BN [P-6m2], sheet, 3 layers
functional: rev-vdW-DF2
conduction-band effective mass: 0.52 m0

YRh3B [No. 166], Zr_Y, site fraction 1/7
functional: PBEsol
substitutional energy: -0.22 eV

lanthanum tritelluride, V_Te^{0} (4-fold site) in a sheet, 32-atom supercell, Te-rich conditions
functional: rev-vdW-DF2
remark: doubtful: it includes the strain energy of another functional's geometry
defect formation enthalpy ΔH_f: 0.98 eV

β-Ge3N4 [P63/m], S substituting for N (site 1 of 2), 1 in 16
functional: PBE+D3
remark: doubtful: it includes the strain energy of another functional's geometry
substitutional energy: 2.32 eV

cadmium silicon phosphide [No. 160]
functional: SevenNet-0 (machine-learned potential)
volume per atom: 22.3 A^3/atom

HgCdTe2 [No. 122]
functional: PBEsol
volume per atom: 34.3 A^3/atom

manganese telluride [No. 194], As_Te, site fraction 1/16
functional: LDA
D(E) averaged from about 0.4 eV below to about 0.4 eV above E_F: 1.146 states/eV per atom
spin polarisation in the vicinity of the Fermi level: -36.73 %
maximum local spin moment: 2.637 μB

GeSi3 [No. 12]
functional: PBE
lattice parameter along the a axis: 13.00 Å
b: 3.917 Å
cell parameter along the c axis: 6.788 Å
crystallographic density D_x: 3.062 g/cm3
mean nearest-neighbour distance: 2.386 Å
lattice parameter β (conventional cell): 100.0 degrees

gamma-sodium ferrite
functional: BLYP
maximum local spin moment: 3.491 μB
expt.: NaFeO2 (β, Pna21): ordered moment 4.2 μB (for Fe, 290 K)

romarchite (tin monoxide), ultrathin sheet, layer count 2
functional: LDA
valence band maximum below the vacuum level: 4.80 eV
expt.: SnO (P4/nmm): ionisation energy 4.65 eV (film, p-type, measured in air, photoelectron spectroscopy in air)

AgGaBr4 [No. 12]
functional: PBE+D3(BJ)
average spacing between neighboring layers: 6.082 Å

Ta2ZnS4 [No. 164], Ni_Zn, site fraction 1/4
functional: vdW-DF
remark: doubtful
D(E) averaged from about 0.4 eV below to about 0.4 eV above E_F: 0.219 states/eV per atom
spin polarisation in the vicinity of the Fermi level: -24.51 %

WMo2S4Se2 [No. 8], ultrathin sheet, 1L
functional: LDA
conduction-band effective mass: 0.49 m0

CaMn2P2 [No. 164], (11-20) face, 7.5 Å thick film
functional: PBE
remark: doubtful: it includes the strain energy of another functional's geometry
specific surface energy: 1.28 J/m²

InGaAlSb3 [No. 44], (100) face, 4.4 Å thick film
functional: PBE+D3
electron affinity χ: 3.89 eV

Zn5SeTe4 [No. 160], (11-20) face, 4.2 Å thick film
functional: WC
electron affinity χ: 2.78 eV

potassium hydrogen sulfide [No. 11], (010) face, 9.7 Å thick film
functional: PBE
remark: doubtful: it includes the strain energy of another functional's geometry
specific surface energy: 0.20 J/m²

Ca3CdO4 [No. 123], (110) face, 4.8 Å thick film
functional: SevenNet-l3i5 (machine-learned potential)
specific surface energy: 0.59 J/m²

Ga4Se3S [No. 156], Pb_Ga (site 3 of 4), x_Pb = 6.25%
functional: HSEsol
calculated largest spacing between adjacent energy levels near the Fermi level: 0.374 eV

TiSSe, As_S in a sheet, x_As = 14.3%
functional: PBE
workfunction: 5.70 eV

Cu3Au-type MnPt3
functional: LDA
net magnetic moment μ: 1.02 μB/atom
expt.: saturation moment per atom 1.03 μB (Cu3Au type, 77 K)

MgCdZnO3 [P3m1], Cl substituting for O (site 5 of 6), 1 in 18
functional: PBE
remark: doubtful: it includes the strain energy of another functional's geometry
substitutional energy: 1.71 eV

In2CS [No. 156]
functional: PBEsol
lattice parameter along the a axis: 3.783 Å
cell parameter along the c axis: 6.607 Å
crystallographic density D_x: 5.550 g/cm3
mean nearest-neighbour distance: 2.266 Å
shortest interatomic contact: 2.148 Å

indium nitride, (11-20) face, 3.5 Å thick film
functional: PET-MAD-S 1.6 (machine-learned potential)
specific surface energy: 1.27 J/m²